Calculated properties

We ran DFT (r2SCAN) on the neutral palladium vacancy (VPd) (site 1 of 3) in tetragonal FePd3 in I4/mmm, tetragonal (32-atom cell, Pd-rich growth conditions) and found that its formation enthalpy is 1.55 eV.
We ran PET-OMat-S (machine-learned potential) on a neutral scandium-on-rhodium antisite (ScRh) (site 1 of 3) in tetragonal La2ScRh4P3 in P-4m2, tetragonal (30-atom host supercell, chemical potentials taken from the elemental phases) and found that its formation enthalpy is 0.06 eV.
We ran DFT (LDA) on a neutral Pb interstitial in NaAuPbTe2 in P-1 (30-atom cell, from the pure elements) (remark: doubtful: it includes the strain energy of another functional's geometry) and found that its formation enthalpy is 0.86 eV.
When a neutral palladium-on-titanium antisite (PdTi) in cubic Ti6IrPd in Pm-3, cubic (32-atom host supercell, chemical potentials taken from the elemental phases) is calculated with DFT-PBEsol, the formation enthalpy is -0.90 eV.